{"compound": "N1 O2 Rb2 Ta1", "space_group": "Cmcm, #63", "method": "HSEsol", "theoretical minimum vertical gap between the valence and conduction bands [eV]": 3.79, "mass per unit volume [g/cm^3]": 5.93, "formation energy with respect to competing phases [meV atom⁻¹]": 54}
{"compound": "As2 Na1 O7 Sc1", "space_group": "C2, #5", "method": "HSE06", "theoretical minimum vertical gap between the valence and conduction bands [eV]": 5.91}